vdW-DF3-opt2 run on Ni₂AuIn₂ (space group P4/mbm, tetragonal) finished: mean density of states in a window of roughly ±0.2 eV centred on EF = 0.518 states/eV per atom
optPBE-vdW run on Cu₄MnSe₄(0 0 1) surface (space group I4̄2m, tetragonal), t_film = 16.7 Å finished: net magnetization = 0.33 Bohr magnetons per atom
MVS run on TiGaF₆ (space group R3̄, rhombohedral), neutral interstitial Cu atom, 32-atom simulation cell (remark: doubtful: the cells may differ in a second way, such as a distortion that only some of them made, so their differences needn't come from the stated change) finished: mean density of states in a window of roughly ±0.4 eV centred on EF = 0.190 states/eV per atom
hybrid DFT (HSE06) run on AgZnPO4 (space group I-4), (100) surface, 10.2 Å film finished: CBM depth below vacuum = 4.18 eV
DFT (r2SCAN) run on Ga₄Al₂As₅P (space group C222, orthorhombic) finished: highest phonon frequency at q = 0 for the cell used in the calculation = 388.7 cm^-1, alloy formation enthalpy from the I4̄m2 parent compounds Ga₂AlP₃ and Ga₂AlAs₃ = 6.324 meV per atom
PET-OMAD-S (machine-learned potential) run on Zr₂Nb₂Ru (space group R3m, rhombohedral) finished: polycrystalline transverse sound velocity = 2.423 km/s, Debye characteristic temperature from elastic data = 309.7 K
DFT-PBEsol run on Sr4PtAg (space group P4/mmm) finished: mean density of states in a window of roughly ±0.4 eV centred on EF = 0.645 states/eV per atom
AM05 run on AuAg₄Zn₄(1 1 0) surface (space group I4/mmm, tetragonal), t_film = 6.2 Å (remark: doubtful) finished: work function φ = 4.15 eV